Calculated properties

Crystal	Space group	Case	Functional	Remark	Result
Hf3Se2	I4/mmm	nanosheet, 3-layer stack	r2SCAN+D3(BJ)	-	mean distance to the nearest neighbour 2.741 Å; height between the outermost atoms 22.55 Å; mean spacing of the layers 8.407 Å
Au3Cu2Zn3	P-62m	(10-10) surface, t_film = 18.1 Å	vdW-DF3-opt1	-	density of states within about 0.2 eV of the Fermi level 0.320 states/eV per atom
Rb2Sb2SSe3	P1	K substituting for Rb (next to 1 S and 5 Se), 1 in 8	DFT-HSE06	-	substitution energy 0.00 eV
VPd3Cu2	-	thin film exposing the (101) face, film thickness ca. 13 Å, Miller indices {301} in the underlying tetragonal lattice, Au substitution at the outermost Cu positions	DFT-HSE06	-	density of states within about 0.2 eV of the Fermi level 0.452 states/eV per atom
La2Pt2Au	P4/mbm	-	v2-sregTM	-	density of states within about 0.4 eV of the Fermi level 0.563 states/eV per atom
Pt4PdCu7	P-3m1	-	PBEsol+DMFT	-	largest lasting moment of a d shell in the paramagnet 0.012 μB; largest instantaneous moment of a d shell 0.615 μB
ZrNbRu2	Fm-3m	-	DFT-PBEsol	-	density of states within about 0.4 eV of the Fermi level 1.033 states/eV per atom
WB	C2/c	Cd substituting for W, 1 in 14	MACE-MPA-0 (machine-learned potential)	-	substitution energy 3.33 eV
BaV3O8	P2_1/m	-	r2SCAN+rVV10	-	largest spin moment on one atom 0.701 μB
MnCu4ZnAl2	P4/mmm	Cd substituting for Al (next to 8 Cu and 4 Mn), 1 in 8	DFT-PBEsol	-	lattice constant a 3.995 Å; lattice constant c 6.366 Å; mean distance from the doped site to its 12 nearest neighbours 2.713 Å; change in volume per atom 1.599 %
In4Ta4CO15	P1	-	LC-ωPBE	-	calculated widest gap near the Fermi level 7.874 eV; calculated gap between filled and empty levels 7.874 eV; largest spin moment on one atom 1.206 μB
ScAgSnS3	Cmcm	-	MACE-MPA-0 (machine-learned potential)	without LO-TO splitting	highest zone-center phonon frequency 305 cm-1
ScAu5	-	thin film exposing the (010) face, thickness ≈ 8 Å, Cu substituted for the outermost Au	DFT-PBEsol	doubtful	density of states within about 0.2 eV of the Fermi level 0.507 states/eV per atom
KTlCl2	R3m	-	DFT-r2SCAN	-	mean electron effective mass 1.28 m_e
Ba4Ca3Mg	P4/mmm	-	DFT-PBEsol	-	density of states within about 0.4 eV of the Fermi level 1.416 states/eV per atom
ZrMnPt2	I4/mmm	-	DFT-PBEsol	-	elastic constant C12 149.1 GPa; elastic constant C13 158.1 GPa; elastic constant C33 336.1 GPa; elastic constant C44 104.0 GPa; largest spin moment on one atom 3.384 μB; Poisson's ratio (Hill average) 0.314